First-principles data

A Cu substitutional in Ge (at the measured lattice, charge -2, spin 1/2, about Cs symmetry, nucleus: Ge with 4 Ge at 2.45 to 2.46 Å, 2.46 Å from the atom with the most spin, mean of 2 alike) was studied in DD-PBE0 on HSE06 geometries (remark: probably depends on the cell's size; sensitive to the k-mesh; the isotropic part lacks core polarization), where its isotropic component of the germanium-73 hyperfine tensor equals -5.86 MHz and its anisotropic ⁷³Ge hyperfine coupling constant b (A∥ = a + 2b) equals -1.44 MHz.